orthorhombic IrCoCu2Al4 in Cmm2, neutral Al on the Co site, 32-atom simulation cell by r2SCAN → density of states within about 0.4 eV of the Fermi energy 0.264 states/eV per atom